Calculated properties

1. Co-Pd-Ni compound Co3PdNi6 (No. 11): HSE theoretical band gap 0.00 eV
2. Ru-Ni-Pt-Al compound Ru4Ni3PtAl8 (No. 139): GGA-PBEsol theoretical band gap 0.00 eV
3. Mg-Zr-Ti compound MgZr2Ti (No. 123), (110) face, 4.3 Å film: HISS theoretical band gap 0.00 eV
4. Nb3TiC2P2 (No. 156), (11-20) face, 6.5 Å film: HSE12s theoretical band gap 0.00 eV
5. strontium hafnium phosphide (SrHfP2) (No. 160), (11-20) face, 9.6 Å film: HISS theoretical band gap 0.46 eV
6. Ti-Nb-Mo compound TiNbMo5 (No. 42): HISS theoretical band gap 0.00 eV
7. MnCo5Ga2 (I4/mmm), (100) surface, 6.0 Å film: HISS theoretical band gap 0.00 eV
8. Sn5SSe4 (No. 139), (100) face, 4.2 Å film: r²SCAN theoretical band gap 1.41 eV
9. Cu-In compound Cu3In (No. 194), (0001) face, 10.7 Å film: r²SCAN+D3(BJ) theoretical band gap 0.00 eV
10. KBa2SbO (C2/m): r²SCANh theoretical band gap 1.01 eV
11. Sc2S3 (Fddd), (001) surface, 5.5 Å film: r²SCAN theoretical band gap 1.92 eV; vs observed: bulk Sc2S3 (Fddd): band gap 2.78 eV
12. Ta2W3S10 (Cm), sheet, 1 layer: r²SCAN theoretical band gap 0.00 eV